[r²SCAN+rVV10] wurtzite-derived BeSiN₂: shear modulus μ = 188 GPa, Young modulus = 447 GPa
[DFT-PBE] lithium zinc antimonide (LiZn₄Sb₃) (space group R-3m): ρ = 5.58 g/cm³, E_compound − E_competing phases = 52 meV per atom, cohesive energy of the solid = 1.87 eV per atom, DOS at the Fermi level = 0.16 per eV per atom
[DFT-HSE06] CsNa9Lu10O20 (space group I-4): calculated bandgap energy = 5.09 eV
[DFT-r2SCAN] manganese rhodium germanide (MnRhGe) (space group P-62m): maximum local magnetic moment = 3.91 Bohr magnetons, magnitude of the spin polarisation P at the Fermi energy = 29 %, energetic preference for ferromagnetism over the lowest-lying alternative ordering = 55.1 meV per magnetic atom
[DFT-PBE] Ni3Si3Se2S (space group Pmn21): ρ = 5.34 g/cm³, E_compound − E_competing phases = 206 meV per atom, cohesive energy of the solid = 4.36 eV per atom, DOS at the Fermi level = 0.18 per eV per atom
[DFT-r2SCAN] potassium scandium oxide (KScO₂) (space group R-3m): total magnetic moment per atom = 0.00 μB per atom
[DFT-r2SCAN] ReRu2B3 (space group I41md): mean atomic volume = 10.3 Å3/atom
[DFT-PBEsol] lead technetium oxide (Pb₃Tc₄O₁₂) (space group P4/mmm): mean atomic volume = 12.5 Å3/atom
[DFT-r2SCAN] lithium titanium copper arsenide (LiTi₄CuAs₂) (space group I4/mcm): mean atomic volume = 15.2 Å3/atom
[DFT-PBEsol] YFeSi (space group P4/nmm): total magnetic moment per atom = 0.00 μB per atom
[DFT-r2SCAN] tantalum molybdenum nitride (TaMoN) (space group P4/nmm): ρ = 13.06 g/cm³, E_compound − E_competing phases = 19 meV per atom, cohesive energy of the solid = 7.01 eV per atom, DOS at the Fermi level = 0.23 per eV per atom
[DFT-r2SCAN] intermetallic K₂Ga₃ (space group I4/mmm): calculated smallest valence-to-conduction band separation at the same k-point = 0.65 eV
[DFT-r2SCAN] barium chromium oxide (Ba₃Cr₂O₈) (space group R-3m) (remark: the magnetic order is undecided): total magnetic moment per atom = 0.00 μB per atom
[r²SCAN+U] FeSbO4 (space group P21212): calculated smallest valence-to-conduction band separation at the same k-point = 2.82 eV
[PBE force theorem, Monte Carlo] lead iron fluoride (PbFeF₇) (space group P2₁), transition: Néel: AFM transition temperature T_N from force-theorem J_ij = 86 K
[DFT-r2SCAN] intermetallic HfMnFeAl (space group F-43m): mean atomic volume = 14.9 Å3/atom